First-principles data

Formula  Case  Method  Remark  Result
H atom in an interstitial position near the boundary between orthorhombic Hf$_{0.5}$Zr$_{0.5}$O$_2$(100) and amorphous Al$_2$O$_3$  2.1 Å into the amorphous Al2O3 from interface 2, bonded to 1 O at charge +1, bonded to 1 Al at charge -1  HSE06 hybrid DFT  one site in one model; a metastable level; this method missed its lab check  ε(0/-1) above the valence band of orthorhombic-phase Hf$_{0.5}$Zr$_{0.5}$O$_2$ 2.16 eV; ε(0/-1) below the CBM of orthorhombic Hf$_{0.5}$Zr$_{0.5}$O$_2$ 3.40 eV; Fermi level above the amorphous Al$_2$O$_3$ VBM at which charge states 0 and -1 have equal formation energy 1.76 eV; E$_C$ − E$_t$ (0/-1, a-Al$_2$O$_3$) 3.67 eV
H-decorated V_O near the interface between the (100) face of orthorhombic Hf$_{0.5}$Zr$_{0.5}$O$_2$ and amorphous SiO$_2$  1.8 Å into the orthorhombic Hf0.5Zr0.5O2 from interface 2  TASK  one site in one model; the passivant doesn't stay bonded at the defect; its depth differs with its charge; the same calculation in HSE06 missed its lab check  ε(+3/+1) above the valence band of orthorhombic-phase Hf$_{0.5}$Zr$_{0.5}$O$_2$ 2.50 eV